DFT results

* MnRh2Sn in I4/mmm: DFT-r2SCAN formation energy from the elements -0.6 eV/atom
* RuPd5 in P-62m, +1.5% uniaxial strain along [11-20]: MACE-MPA-0 (machine-learned potential) (remark: without LO-TO splitting) highest optical phonon frequency at Γ 175 cm^-1